HSE06 + one-dimensional multiphonon theory gives an interstitial H atom paired with a Sn-on-Si substitution in α-quartz silicon dioxide (total spin moment of 0 μB in the +1 charge state and 1 μB in the 0 charge state) (remark: depends on where the coupling is taken; such values missed their lab check badly, and real capture can be far faster) a σp(T = 300 K) for direct multiphonon capture of a hole at a defect of charge 0 of 1.1e-23 cm², a σp(T = 150 K) for direct multiphonon capture of a hole at a defect of charge 0 of 2.9e-24 cm², a σp(T = 450 K) for direct multiphonon capture of a hole at a defect of charge 0 of 5.2e-23 cm², a direct multiphonon hole capture coefficient at 300 K for the defect in charge state 0 of 6.3e-17 cm³/s and an apparent activation energy Eσ for hole capture at charge 0, from the cross-section near 300 K of 0.08 eV.

DFT (r2SCAN) gives the recoil ejection of OH from the surface of hydroxylated monoclinic HfO2(-111), with 2.3 terminal OH and 2.3 bridging OH per nm² (kick along the outward normal to the group OH as a whole, which has 2 O-Hf bonds to the surface and whose O lies 1.22 Å below the highest atom, 1.31 nm² cell at 0 K) an average O-Hf bond length to the surface before the kick of 2.14 angstrom, an O–H distance inside the group before the recoil kick of 1.00 angstrom, a sum of Bader charges over the group's atoms prior to recoil of -0.66 e, a Bader effective charge of the struck oxygen atom before momentum transfer of -1.34 e and a pre-recoil average Bader net charge of the hafnium atoms bonded to it of 2.63 e.